Computed values

* HfO₂ in non-crystalline form, one H2O molecule, deepest energy well in a single cell, centered 0.93 Å from the closest atom of the undisturbed matrix, with a closest contact of 1.51 Å between H and O: r2SCAN+rVV10 (remark: not checked against measurements; a learned potential made the glass; bonds of the glass change; for the intact gas, which may also react with the glass) solution energy (from the free gas, negative if bound) -0.38 eV, zero-point correction to the solution energy 0.13 eV
* a-C:H with 36 at.% H (modeled as C₉₆H₅₄), one CO2 molecule, deepest energy well in a single cell, centered 2.44 Å from the closest atom of the undisturbed matrix, with a closest contact of 2.48 Å between O and H: r2SCAN on r2SCAN+rVV10 geometries (remark: not checked against measurements; the glass is a bond-switching model; for the intact gas, which may also react with the glass) solution energy (from the free gas, negative if bound) -0.10 eV
* RuTi [#221], aluminum atom occupying a ruthenium lattice site: PBEsol on r2SCAN geometries (remark: not checked against measurements) solution energy (against bulk Al and bulk Ru) 0.92 eV
* NiAl [#221], silicon atom occupying an aluminum lattice site: RPBE on r2SCAN geometries (remark: not checked against measurements) solution energy (against bulk Si and bulk Al) 0.37 eV
* an extra Mg atom in hydrogenated amorphous silicon nitride (SiN:H) with 20% H, charge 0, mean over cells' lowest sites: HSE06 on r2SCAN geometries (remark: not checked against measurements; the glass is a bond-switching model; the guest binds to a flaw of the glass in some cells) solution energy (against a free Mg atom) -2.16 eV
* TiC [#225], hydrogen trapped by the carbon vacancy, H neighboring 6 Ti, incl. C vacancy formation, μ_H from H₂(g), μ_C from pure C: r2SCAN (remark: not checked against measurements) solution energy (without zero-point energy) -0.14 eV, solution energy (with zero-point energy) -0.12 eV
* an extra Rh atom in fluorosilicate glass (SiOF) with 7% F, charge +3, Fermi level at mid-gap, mean over cells' lowest sites: PBEsol on r2SCAN geometries (remark: not checked against measurements; the glass is a bond-switching model) solution energy (against bulk Rh) 11.20 eV, solution energy (against a free Rh atom) 4.52 eV
* interstitial In atom in amorphous hydrogenated silicon carbonitride, a-SiCN:H, containing 39 at.% H, q = +3, midgap Fermi level, mean over the most stable site in each supercell: PBEsol on r2SCAN geometries (remark: not checked against measurements; the glass is a bond-switching model) solution energy (against bulk In) 6.23 eV, solution energy (against a free In atom) 3.51 eV
* TiAl₃ [#139], ruthenium atom occupying an aluminum lattice site, most favorable crystallographically distinct site, rich conditions limited only by the pure elements or spontaneous vacancies, no other intermetallics or compounds included: RPBE on r2SCAN geometries (remark: not checked against measurements) solution energy (Ti-rich, Ru from bulk Ru) -0.20 eV, solution energy (Al-rich, Ru from bulk Ru) 0.31 eV
* CuAl2 [I4/mcm], Ga on Cu's site: PBEsol on r2SCAN geometries (remark: not checked against measurements) solution energy (against bulk Ga and bulk Cu) 0.69 eV
* HfN [Fm-3m], Mn on Hf's site, rich limits set by the pure elements or spontaneous vacancies, ignoring other compounds: r2SCAN (remark: not checked against measurements) solution energy (Hf-rich, Mn from bulk Mn) 1.53 eV, solution energy (N-rich, Mn from bulk Mn) 0.65 eV
* interstitial Ba in organosilicate glass (SiCOH) with a CH3/Si ratio of 2/3, q = +1, midgap Fermi level, mean over the most stable site in each supercell: DD-PBE0 on r2SCAN geometries (remark: not checked against measurements; the glass is a bond-switching model) solution energy (against a free Ba atom) -2.77 eV
* NbB₂ [#191], cobalt atom occupying a boron lattice site: r2SCAN (remark: not checked against measurements; the ideal crystal is unstable in this method) solution energy (against bulk Co and bulk B) 0.19 eV
* Mo [#229], carbon interstitial, preferred site, C with 6 Mo nearest neighbors, CH₄ as C source and H₂ as by-product: r2SCAN+rVV10 on rescaled r2SCAN geometries (remark: the same calculation in r2SCAN missed its lab check on heats of solution) solution energy (without zero-point energy) 2.68 eV, solution energy (with zero-point energy from r2SCAN) 2.13 eV
* Ti₅Si₃ [#193], silver atom occupying a silicon lattice site: r2SCAN (remark: not checked against measurements) solution energy (against bulk Ag and bulk Si) 3.01 eV
* Al₃Sc [#221], nitrogen trapped by the scandium vacancy, N coordinated by 4 Al and 1 Sc, vacancy formation energy included, N referenced to N₂ gas and removed Sc to elemental Sc: PBEsol on rescaled r2SCAN geometries (remark: not checked against measurements) solution energy (without zero-point energy) 1.57 eV, solution energy (with zero-point energy from r2SCAN) 1.58 eV
* an extra K atom in amorphous W2N, relaxed from the largest voids, mean over sites: RPBE on r2SCAN geometries (remark: not checked against measurements; a learned potential made the glass) solution energy (against bulk K) 1.72 eV
* TiTaN2 [I41/amd], Co on Ti's site, an ordered alloy: RPBE on r2SCAN geometries (remark: not checked against measurements) solution energy (against bulk Co and bulk Ti) 3.48 eV
* Zr [#194], copper interstitial: optB86b-vdW on r2SCAN geometries (remark: not checked against measurements) solution energy (against bulk Cu) 1.53 eV
* Ag interstitial in a-Ta₄N₅, inserted into the largest voids, then relaxed, average over sites: PBEsol on r2SCAN geometries (remark: not checked against measurements; a learned potential made the glass; the glass settled further at some sites) solution energy (against bulk Ag) 1.03 eV
* a-Si:H with C_H = 10 at.% (simulation cell: H₁₂Si₁₀₈), one N2 molecule, deepest energy well in a single cell, centered 2.48 Å from the closest atom of the undisturbed matrix, with a closest contact of 2.52 Å between N and H: r2SCAN on r2SCAN+rVV10 geometries (remark: not checked against measurements; a learned potential made the glass; for the intact gas, which may also react with the glass) solution energy (from the free gas, negative if bound) 0.10 eV
* NiSi [Pnma], interstitial He, most stable site, He next to 4 Si and 6 Ni, He taken from He gas: RPBE on rescaled r2SCAN geometries (remark: not checked against measurements) solution energy (without zero-point energy) 3.82 eV, solution energy (with zero-point energy from r2SCAN) 3.95 eV
* Zn interstitial in a-Si₃N₄, q = +2, midgap Fermi level, mean over the most stable site in each supercell: r2SCAN+rVV10 on r2SCAN geometries (remark: not checked against measurements; a learned potential made the glass; the guest binds to a flaw of the glass in some cells) solution energy (against bulk Zn) 1.36 eV, solution energy (against a free Zn atom) -0.33 eV
* amorphous sp²-bonded BN, one Ar atom, at one cell's lowest site, centred 2.79 Å from the nearest atom of the undisturbed glass, closest contact Ar to N 2.97 Å: r2SCAN on r2SCAN+rVV10 geometries (remark: not checked against measurements; the glass is a bond-switching model) solution energy (from the free gas, negative if bound) 0.35 eV